Calculated properties

According to PBEsol, Cs1 Se1 Te1 Y1 (space group R3m) has a shear modulus (Hill average) of 19.21 GPa, a Young's modulus (Hill average) of 48.40 GPa, an elastic constant C11 of 55.96 GPa, an elastic constant C12 of 20.85 GPa and an elastic constant C13 of 20.36 GPa.
According to SevenNet-0 (machine-learned potential), Mg2SiSe4 (space group Fd-3m) has a lowest optical phonon at the zone centre (negative if imaginary) of 67.53 cm⁻¹.
At the HISS+SOC level, Br5 Cl1 Cs2 Li4 (space group I-42m) shows a calculated band gap of 6.29 eV.
At the WC level, Tl3TeBr (space group C2/m) (+3% biaxial strain in the (100) plane) shows a volume of 35.6 Å³ per atom.
At the PBEsol level, F3 K1 Na1 Rb1 (space group Imm2) shows a volume of 19.0 Å³ per atom.
At the PBEsol level, Bi1 Ca1 (space group P63/mmc) (+1.6% biaxial strain parallel to (0001)) shows a volume of 34.7 Å³ per atom.
At the PET-OMat-S (machine-learned potential) level, B2 Cr3 V1 (space group Fmm2) (remark: doubtful: the cell and its end members may not have kept one structure) shows an energy of mixing from Cr2B and V2B in the I4/mcm structure of -7.991 meV/atom.
At the r2SCAN level, B2 CoGa (space group Pm-3m) (pressurized to 9 GPa) shows a density of states within about 0.2 eV of the Fermi level of 0.587 states/eV per atom, a mean Fermi velocity of 2.764 10⁵ m/s, a shear modulus (Hill average) of 97.01 GPa, a Young's modulus (Hill average) of 256.9 GPa, an elastic constant C11 of 311.9 GPa and an elastic constant C12 of 208.7 GPa.
At the GAM level, Au1 Br1 Rb2 (space group R-3m) (keeping the Rb2AuCl lattice) shows a calculated smallest direct gap of 2.805 eV.
According to LDA, Ca4PdZn (space group P4/mmm) has a volume of 26.6 Å³ per atom.
At the r2SCAN level, Na2In2S3Se (space group C2) (on the lattice of Ag2In2S3Se) shows a lowest optical phonon at the zone centre (negative if imaginary) of 42.40 cm⁻¹.
According to LDA, Pt3 Rh1 (space group Pm-3m) (remark: without LO-TO splitting) has a highest zone-center phonon frequency of 218 cm⁻¹.